compound & space group & theory & result \\
\hline
Fe$_{5}$Ga$_{3}$Si$_{2}$ & #63 & r2SCAN meta-GGA & crystallographic density D$_{x}$ 6.87 g/cm^3; energy above the lowest-energy combination of other phases 54 meV atom⁻¹; cohesion energy 4.25 eV per atom; total density of states (TDOS) at E$_{F}$ 0.43 per eV per atom \\
Pd5SnSe2 & I4/mmm & r²SCAN+rVV10 & crystallographic density D$_{x}$ 9.32 g/cm^3; energy above the lowest-energy combination of other phases 31 meV atom⁻¹; cohesion energy 4.31 eV per atom; total density of states (TDOS) at E$_{F}$ 0.35 per eV per atom \\
CrTiTaO$_{6}$ & #102 & r2SCAN meta-GGA & crystallographic density D$_{x}$ 6.50 g/cm^3; energy above the lowest-energy combination of other phases 1 meV atom⁻¹; cohesion energy 6.68 eV per atom \\
Mo$_{2}$Ga$_{2}$C & #194 & DFT (PBEsol) & crystallographic density D$_{x}$ 8.03 g/cm^3; total density of states (TDOS) at E$_{F}$ 0.36 per eV per atom \\